Formula	System	Method	Bond length Rh-H [Å]	Shortest bond length Rh-Rh [Å]	Longest bond length Rh-Rh [Å]
pristine Rh(111)	surface Rh atom (bonded to H and 9 Rh; 0.1 Å above the adsorbate-free surface's top heavy atom) beside intact adsorbed SiMe4, coverage = 1.01/nm2	r2SCAN+rVV10	1.97	2.68	2.71